Formula & Symmetry & Functional & Remark & Formation energy referenced to the P4/nmm phases of BaMgGe and BaZnGe [meV atom⁻¹] \\
\hline
Ba2MgZnGe2 & P-4m2 & r2SCAN+SOC & doubtful: it includes the strain energy of another functional's geometry & 7.563 \\